Computed values

α-Al₂O₃ [R3̄c, No. 167], carbon–fluorine complex (C_Al–F_O), charge +3, C1 symmetry, local vibrational mode: the 2nd highest of 3 | r2SCAN (remark: its lab check passed, but had no case like this) | harmonic vibrational wavenumber: 1389 1/cm | harmonic frequency with ¹³C substituted for ¹²C at the defect C atom: 1349 1/cm | harmonic LVM frequency with one ¹⁶O located 1.30 Å from the defect C replaced by ¹⁸O: 1379 1/cm
CH₃NH* → CH₃N* + H* on Pt(111) | rev-vdW-DF2 (remark: this method missed its lab check) | E_a from the adsorbed reactant: 1.08 eV
amorphous InGaO_x (In/Ga = 1/5), Ga atom (bonded to 5 O; 1.87 Å from the defect) at an O vacancy (charge +2; the missing O was bonded to 3 Ga; nearest metals Ga at 1.9 Å, Ga at 1.9 Å, Ga at 2.0 Å, Ga at 3.5 Å and Ga at 3.6 Å) | r2SCAN (remark: such values missed their lab check; a learned potential made the glass) | ⁷¹Ga quadrupolar coupling constant C_Q: -24.3 MHz | EFG asymmetry parameter η: 0.85
amorphous InGaO_x (In/Ga = 2/1), Ga atom (bonded to 4 O; to 5 O without the defect; 2.22 Å from the defect) at an O vacancy (charge 0; the missing O was bonded to 2 In and 2 Ga; nearest metals Ga at 1.6 Å, In at 2.1 Å, Ga at 2.2 Å, In at 2.4 Å and Ga at 3.4 Å) | LAK on r2SCAN geometries (remark: such values missed their lab check; a learned potential made the glass; the structure isn't a minimum in HSE06) | ⁷¹Ga quadrupolar coupling constant C_Q: 35.8 MHz